DFT results

At the rev-vdW-DF2//r2SCAN+rVV10 level, the reaction Ru(EtCp)2 → C14H17Ru* + H* (by C-H scission, on the surface's metal atoms; Ru(EtCp)2 = bis(ethylcyclopentadienyl)ruthenium) at a full inhibitor layer of octylphosphonic acid (bound by OctPO3H2 → PC8H18O3* + ½ H2; 5.0 per nm²), less one molecule per cell, on bare TiN(100) (1.78 nm² cell) (remark: not checked against measurements; a lower path may exist; from a constrained structure, not a true saddle; its electronic state is in doubt) shows an activation barrier (from the adsorbed state) of 3.76 eV.
According to transition-state theory on optB88-vdW//r2SCAN+rVV10, bis(ethylcyclopentadienyl)ruthenium adsorbed on a full inhibitor layer of phenylphosphonic acid (bound by PhPO3H2 + OH* → PC6H6O3* + H2O; 3.4 per nm²), less one molecule per cell, on amorphous SiO2 surface with an OH density of 4.1 nm⁻² (lateral cell area 1.45 nm², under 10 Pa of gas) (remark: not checked against measurements; one patch of a glass that a learned potential made; the slab has a lower form; with estimated vibrations) has a log10 of the equilibrium fractional coverage by the intact molecule, ignoring reactions (250 °C) of -5.2.
At the transition-state theory on rev-vdW-DF2//r2SCAN+rVV10 level, the reaction Hf(NMe2)4 → C8H23HfN4* + H* (by C-H scission; Hf(NMe2)4 = tetrakis(dimethylamido)hafnium) at a full inhibitor layer of aniline (bound by aniline → C6H6N* + ½ H2; 3.4 per nm²), less one molecule per cell, on clean tungsten-terminated WC(0001) (lateral cell area 0.88 nm², under 10 Pa of gas) (remark: not checked against measurements; assumes that the H is carried off; crowded by its periodic images; the layer has a lower form; with estimated vibrations) shows a log10 of the net rate per site in s⁻¹, ignoring competing reactions (150 °C) of 1.4, a log10 of the net rate per site in s⁻¹, ignoring competing reactions (250 °C) of -0.2 and a log10 of the net rate per site in s⁻¹, ignoring competing reactions (350 °C) of -1.3.
According to rev-vdW-DF2//r2SCAN+rVV10, bis(tert-butylimido)bis(dimethylamido)molybdenum adsorbed on a full inhibitor layer of aniline (bound by aniline → C6H6N* + ½ H2; 2.7 per nm²), less one molecule per cell, on bare W(110) (1.48 nm² cell) (remark: not checked against measurements) has a molecular adsorption energy (negative if bound) of -1.04 eV.
According to r2SCAN+rVV10, MoCl5 adsorbed on a full inhibitor layer of octylphosphonic acid (bound by OctPO3H2 → PC8H18O3* + ½ H2; 5.9 per nm²) on bare Mo(110) (1.54 nm² cell) (remark: not checked against measurements; the adsorbed precursor is ionized, so this holds only at about one per cell) has a molecular adsorption energy (negative if bound) of -1.26 eV.
According to r2SCAN+rVV10, MoCl5 adsorbed on a full inhibitor layer of butanethiol (bound by BuSH + F* → C4H9S* + HF; 4.2 per nm²), less one molecule per cell, on a-HfO2 with 6.7 F/nm² (simulation cell cross-section 1.19 nm²) (remark: one patch of a glass that a learned potential made; the slab has a lower form) has a shortest distance from the molecule's Mo to the surface's F of 2.16 Å, a height of the precursor's Mo above the undisturbed layer's top heavy atom of -1.7 Å and a net Bader charge of the adsorbed molecule of -0.08 e.
According to r2SCAN+rVV10, the reaction Si-H* + MoOCl4 → Si-MoOCl3* + HCl on Si(100)-(2×1), with one NH2 and one H on each dimer, and every NH2 on the same side of the row (1.18 nm² cell) (remark: not checked against measurements) has a reaction energy (from the separated reactants to the adsorbed products) of -0.76 eV, a reaction energy (from the separated reactants to the separated products) of -0.62 eV and a desorption energy of the gaseous product of 0.14 eV.
At the r2SCAN+rVV10 level, trimethylindium adsorbed on a full inhibitor layer of (dimethylamino)trimethylsilane (bound by SiMe3(NMe2) + H* → SiC3H9* + C2H7N; 2.7 per nm²), less one molecule per cell, on amorphous Al2O3 surface with an OH density of 7.2 nm⁻² (simulation cell cross-section 1.11 nm²) (remark: not checked against measurements; one patch of a glass that a learned potential made; the slab has a lower form) shows a molecular adsorption energy (negative if bound) of -1.32 eV.
At the r2SCAN+rVV10 level, the reaction [CH3O3S]* + Hf(NMe2)4 → NMe2* + [CH3O3S]Hf(NMe2)3* (Hf(NMe2)4 = tetrakis(dimethylamido)hafnium) at a full inhibitor layer of methanesulfonic acid (bound by MeSO3H → CH3SO3* + ½ H2; 5.4 per nm²) on Cu (111), bare (simulation cell cross-section 1.48 nm²) (remark: not checked against measurements; a lower path may exist; an inhibitor lifts off the surface, over an unknown barrier; from a constrained structure, not a true saddle; includes a rearrangement of the surface; other bonds change too; the reference layer relaxed to a lower form; the top may be a constrained point on the way into the layer) shows a transition-state energy (relative to the separated reactants) of 0.21 eV.
At the transition-state theory on optB88-vdW//r2SCAN+rVV10 level, the reaction [C4H9S]* + Ru(EtCp)2 → EtCp* + [C4H9S]Ru(EtCp) (Ru(EtCp)2 = bis(ethylcyclopentadienyl)ruthenium) at a full inhibitor layer of butanethiol (bound by BuSH → C4H9S* + ½ H2; 7.0 per nm²), less one molecule per cell, on Rh (111), bare (lateral cell area 0.99 nm², under 10 Pa of gas) (remark: not checked against measurements; an inhibitor lifts off the surface, over an unknown barrier; from a constrained structure, not a true saddle; its electronic state is in doubt; r2SCAN+rVV10's magnetism here may be an artefact; the final products' energy is unknown; the reference layer relaxed to a lower form; with estimated vibrations) shows a log10 of the net rate per site in s⁻¹, ignoring competing reactions (150 °C) of -75.4, a log10 of the net rate per site in s⁻¹, ignoring competing reactions (250 °C) of -61.3 and a log10 of the net rate per site in s⁻¹, ignoring competing reactions (350 °C) of -51.6.
At the transition-state theory on rev-vdW-DF2//r2SCAN+rVV10 level, tetrakis(dimethylamido)hafnium adsorbed on a full inhibitor layer of (dimethylamino)trimethylsilane (bound by SiMe3(NMe2) → SiC5H14N* + ½ H2; 1.9 per nm²) on Ir (111), bare (lateral cell area 1.59 nm², under 10 Pa of gas) (remark: not checked against measurements; with estimated vibrations) shows a log10 of the equilibrium fractional coverage by the intact molecule, ignoring reactions (250 °C) of -9.2.
At the transition-state theory on optB88-vdW//r2SCAN+rVV10 level, the reaction O-H* + HfCpCl3 → O-Hf(C5H5)Cl2* + HCl (HfCpCl3 = trichloro(cyclopentadienyl)hafnium) on disordered RuO2 layer on Ru(0001), with 3.8 OH per nm² (a model of ruthenium's native oxide) (1.57 nm² cell, gas at 10 Pa) (remark: r2SCAN+rVV10 missed its lab check on sticking probabilities; a higher saddle may lie on the way; a structure isn't fully relaxed; includes a change of the surface's moments; its electronic state is in doubt; one patch of a glass that a learned potential made; other bonds change too; with estimated vibrations) shows a log10 of the rate constant of the reaction from the adsorbed state in s⁻¹ (250 °C) of 0.6.